transition-state theory on optB88-vdW//r2SCAN+rVV10 gives the reaction [C4H9S]* + Ru(tmm)(CO)3 → [C4H9S]Ru(tmm)(CO)2* + CO (Ru(tmm)(CO)3 = tricarbonyl(trimethylenemethane)ruthenium) at a full inhibitor layer of butanethiol (bound by BuSH → C4H9S* + ½ H2; 5.7 per nm²) on bare Ru(0001) (1.57 nm² cell, gas at 10 Pa) (remark: not checked against measurements; from a constrained structure, not a true saddle; the final products' energy is unknown; with estimated vibrations) a log₁₀ of the net reaction rate per surface site (s⁻¹) at 150 °C, side reactions ignored of -75.1, a log₁₀ of the net reaction rate per surface site (s⁻¹) at 250 °C, side reactions ignored of -61.0 and a log₁₀ of the net reaction rate per surface site (s⁻¹) at 350 °C, side reactions ignored of -51.4.

transition-state theory on optB88-vdW//r2SCAN+rVV10 gives the reaction O-H* + MoO2Cl2 → O-MoO2Cl* + HCl at a full inhibitor layer of (3-aminopropyl)triethoxysilane (bound by APTES + H* → SiC7H18NO2* + C2H6O; 1.4 per nm²), less one molecule per cell, on amorphous SiO2 surface bearing 4.1 OH groups per nm² (at a gas pressure of 10 Pa, in a 1.45 nm² simulation cell) (remark: not checked against measurements; one patch of a glass that a learned potential made; the slab has a lower form; with estimated vibrations) a log₁₀ of the net reaction rate per surface site (s⁻¹) at 250 °C, side reactions ignored of -1.5, a log₁₀ of the net reaction rate per surface site (s⁻¹) at 400 °C, side reactions ignored of -1.3 and a log₁₀ of the net reaction rate per surface site (s⁻¹) at 550 °C, side reactions ignored of -1.2.

transition-state theory on rev-vdW-DF2//r2SCAN+rVV10 predicts that the reaction Si(nPr)(OMe)3 → Si(nPr)(OMe)2* + OMe* (Si(nPr)(OMe)3 = trimethoxy(propyl)silane) on hydroxylated monoclinic ZrO2(-111), with 4.5 bridging OH per nm² (1.33 nm² cell, gas at 10 Pa) (remark: this method missed its lab check on sticking probabilities; includes a rearrangement of the surface; the product can fall back, so it assumes a further step that takes 1 s; with estimated vibrations) has a log₁₀ of the net reaction rate per surface site (s⁻¹) at 150 °C, side reactions ignored of -4.0, a log₁₀ of the net reaction rate per surface site (s⁻¹) at 250 °C, side reactions ignored of -5.9, a log₁₀ of the net reaction rate per surface site (s⁻¹) at 350 °C, side reactions ignored of -8.1 and a log₁₀ of the net reaction rate per surface site (s⁻¹) at 450 °C, side reactions ignored of -9.7.

transition-state theory on HSE06-D3(BJ)//r2SCAN+rVV10 predicts that the reaction [C6H5S]* + HfCp(NMe2)3 → NMe2* + [C6H5S]Hf(C5H5)(NMe2)2 (HfCp(NMe2)3 = (cyclopentadienyl)tris(dimethylamido)hafnium) at a full inhibitor layer of benzenethiol (bound by PhSH + OH* → C6H5S* + H2O; 4.2 per nm²) on amorphous HfO2 surface bearing 6.7 OH groups per nm² (at a gas pressure of 10 Pa, in a 1.19 nm² simulation cell) (remark: not checked against measurements; a higher saddle may lie on the way; from a constrained structure, not a true saddle; one patch of a glass that a learned potential made; with estimated vibrations) has a log₁₀ of the net reaction rate per surface site (s⁻¹) at 150 °C, side reactions ignored of -37.7, a log₁₀ of the net reaction rate per surface site (s⁻¹) at 250 °C, side reactions ignored of -31.9 and a log₁₀ of the net reaction rate per surface site (s⁻¹) at 350 °C, side reactions ignored of -27.9.

transition-state theory on ωB97M-V//r2SCAN+rVV10 predicts that the reaction [C4H7O2]* + HfCp(NMe2)3 → NMe2* + [C4H7O2]Hf(C5H5)(NMe2)2 (HfCp(NMe2)3 = (cyclopentadienyl)tris(dimethylamido)hafnium) at a full inhibitor layer of butanoic acid (bound by nPrCOOH + NH2* → C4H7O2* + NH3; 4.3 per nm²) on a-Si3N4 with 4.3 NH2/nm² and 4.3 NH/nm² (at a gas pressure of 10 Pa, in a 1.16 nm² simulation cell) (remark: not checked against measurements; from a constrained structure, not a true saddle; its edge-sharing tetrahedra may be unusually reactive; one patch of a glass that a learned potential made; the final products' energy is unknown; the slab has a lower form; with estimated vibrations) has a log₁₀ of the net reaction rate per surface site (s⁻¹) at 150 °C, side reactions ignored of -69.9, a log₁₀ of the net reaction rate per surface site (s⁻¹) at 250 °C, side reactions ignored of -57.4 and a log₁₀ of the net reaction rate per surface site (s⁻¹) at 350 °C, side reactions ignored of -48.8.

transition-state theory on r2SCAN+rVV10 predicts that the reaction RuCp2 → C10H9Ru* + H* (by C-H scission, with the H going to the surface's N; RuCp2 = bis(cyclopentadienyl)ruthenium) at a full inhibitor layer of butylphosphonic acid (bound by BuPO3H2 → PC4H10O3* + ½ H2; 5.6 per nm²) on TiN (100), bare (at a gas pressure of 10 Pa, in a 1.78 nm² simulation cell) (remark: not checked against measurements; a surface atom is drawn up, over an unknown barrier; from a constrained structure, not a true saddle; its electronic state is in doubt; the final products' energy is unknown; with estimated vibrations) has a log₁₀ of the net reaction rate per surface site (s⁻¹) at 150 °C, side reactions ignored of -168.7, a log₁₀ of the net reaction rate per surface site (s⁻¹) at 250 °C, side reactions ignored of -136.4 and a log₁₀ of the net reaction rate per surface site (s⁻¹) at 350 °C, side reactions ignored of -114.4.

transition-state theory on optB88-vdW//r2SCAN+rVV10 predicts that the reaction [C2H3O2]* + MoF6 → F* + [C2H3O2]MoF5* at a full inhibitor layer of acetic acid (bound by AcOH + OH* → C2H3O2* + H2O; 5.4 per nm²), less one molecule per cell, on amorphous Al2O3 surface bearing 7.2 OH groups per nm² (at a gas pressure of 10 Pa, in a 1.11 nm² simulation cell) (remark: not checked against measurements; from a constrained structure, not a true saddle; one patch of a glass that a learned potential made; the product can fall back, so it assumes a further step that takes 1 s; the reference layer relaxed to a lower form; the slab has a lower form; with estimated vibrations) has a log₁₀ of the net reaction rate per surface site (s⁻¹) at 250 °C, side reactions ignored of -13.3, a log₁₀ of the net reaction rate per surface site (s⁻¹) at 400 °C, side reactions ignored of -13.2 and a log₁₀ of the net reaction rate per surface site (s⁻¹) at 550 °C, side reactions ignored of -13.1.

transition-state theory on rev-vdW-DF2//r2SCAN+rVV10 gives the reaction MoO2(acac)2 → C10H13MoO6* + H* (by C-H scission; MoO2(acac)2 = bis(acetylacetonato)dioxomolybdenum) at a full inhibitor layer of butanethiol (bound by BuSH → C4H9S* + ½ H2; 5.9 per nm²) on bare Mo(110) surface (at a gas pressure of 10 Pa, in a 1.54 nm² simulation cell) (remark: not checked against measurements; from a constrained structure, not a true saddle; the final products' energy is unknown; the inhibitors move aside, over an unknown barrier; with estimated vibrations) a log₁₀ of the net reaction rate per surface site (s⁻¹) at 150 °C, side reactions ignored of -56.9, a log₁₀ of the net reaction rate per surface site (s⁻¹) at 250 °C, side reactions ignored of -47.0 and a log₁₀ of the net reaction rate per surface site (s⁻¹) at 350 °C, side reactions ignored of -40.3.

transition-state theory on optB88-vdW//r2SCAN+rVV10 gives the reaction HfCp(NMe2)3 → C11H22HfN3* + H* (by C-H scission; HfCp(NMe2)3 = (cyclopentadienyl)tris(dimethylamido)hafnium) at a full inhibitor layer of 2,2,6,6-tetramethyl-3,5-heptanedione (enol) (bound by Hthd → C11H19O2* + ½ H2; 1.3 per nm²), less one molecule per cell, on bare W(110) surface (at a gas pressure of 10 Pa, in a 1.48 nm² simulation cell) (remark: not checked against measurements; with estimated vibrations) a log₁₀ of the net reaction rate per surface site (s⁻¹) at 150 °C, side reactions ignored of 4.1, a log₁₀ of the net reaction rate per surface site (s⁻¹) at 250 °C, side reactions ignored of 4.1 and a log₁₀ of the net reaction rate per surface site (s⁻¹) at 350 °C, side reactions ignored of 4.0.

transition-state theory on optB88-vdW//r2SCAN+rVV10 predicts that the reaction Hf(NMe2)4 → Hf(NMe2)3* + NMe2* (Hf(NMe2)4 = tetrakis(dimethylamido)hafnium) at a full inhibitor layer of hexanethiol (bound by HexSH → C6H13S* + ½ H2; 6.1 per nm²), less one molecule per cell, on bare Cu(111) surface (at a gas pressure of 10 Pa, in a 1.48 nm² simulation cell) (remark: not checked against measurements; a surface atom is drawn up, over an unknown barrier; from a constrained structure, not a true saddle; its electronic state is in doubt; the final products' energy is unknown; with estimated vibrations) has a log₁₀ of the net reaction rate per surface site (s⁻¹) at 150 °C, side reactions ignored of -45.2, a log₁₀ of the net reaction rate per surface site (s⁻¹) at 250 °C, side reactions ignored of -37.6 and a log₁₀ of the net reaction rate per surface site (s⁻¹) at 350 °C, side reactions ignored of -32.4.

transition-state theory on optB88-vdW//r2SCAN+rVV10 gives the reaction O-H* + TiCl4 → O-TiCl3* + HCl at a full inhibitor layer of butanethiol (bound by BuSH + OH* → C4H9S* + H2O; 2.7 per nm²), less one molecule per cell, on amorphous TiO2 surface bearing 4.1 OH groups per nm² (at a gas pressure of 10 Pa, in a 1.46 nm² simulation cell) (remark: not checked against measurements; a higher saddle may lie on the way; an unconfirmed saddle; one patch of a glass that a learned potential made; with estimated vibrations) a log₁₀ of the net reaction rate per surface site (s⁻¹) at 150 °C, side reactions ignored of 3.4, a log₁₀ of the net reaction rate per surface site (s⁻¹) at 250 °C, side reactions ignored of 4.2 and a log₁₀ of the net reaction rate per surface site (s⁻¹) at 350 °C, side reactions ignored of 4.2.